Computed values

Q: What does PBEsol ΔSCF on r2SCAN+rVV10 geometries give for a C atom (bonded to 2 H, O and C) of intact adsorbed EtOH on clean (001) face of TiSi2 in the C54 structure (coverage 0.64 per nm²) (remark: its lab check passed, but had no case like this; the thin slab distorts; the surface is metastable, as it has a lower form)?
A: The C 1s binding energy (referenced to the Fermi level, calibrated to one measured line) is 287.32 eV.

Q: What does transition-state theory on HSE06-D3(BJ)//r2SCAN+rVV10 with a ωB97M-V cluster correction give for the etch step (*Si)2SiBr2 + HBr(g) → (*Si)SiBr3 + *SiH (HBr breaking the Si-Si back bond; once the site has reacted with 1 HBr) on Si(100)-(2×1):H with one H per dimer atom (1.18 nm² cell) (remark: r2SCAN+rVV10 missed its lab check on barriers)?
A: The base-10 logarithm of the reaction rate in s⁻¹ per unoccupied site, starting from the gaseous reactant at 1 Torr and 25 °C is -19.7, the base-10 logarithm of the reaction rate in s⁻¹ per unoccupied site, starting from the gaseous reactant at 1 Torr and 250 °C is -10.0, the base-10 logarithm of the reaction rate in s⁻¹ per unoccupied site, starting from the gaseous reactant at 1 Torr and 600 °C is -4.7, the common logarithm of the rate coefficient in s⁻¹ for crossing the barrier from the adsorbed state at 25 °C is -13.1 and the common logarithm of the rate coefficient in s⁻¹ for crossing the barrier from the adsorbed state at 250 °C is -2.4.